DFT results

a single Mo adatom on Pt(111)
functional: r2SCAN+rVV10
shortest interatomic distance to Pt at the top of the lowest hopping barrier: 2.33 Å
height above the topmost atom of the clean surface at the saddle point of the lowest-barrier hop: 1.62 Å
net Bader charge at the saddle point of the lowest-energy hopping path: 1.02 e
magnitude of the adatom's Hirshfeld spin moment at the transition state of the lowest-barrier hop: 1.15 μ_B